Calculated properties

formula & space group & system & theory & density of states within about 0.4 eV of the Fermi level [states/eV per atom] \\
\hline
hexagonal WN & P$\bar{6}$m2 & fluorine on the nitrogen site, 25% F-doped & r2SCAN+SOC & 0.411 \\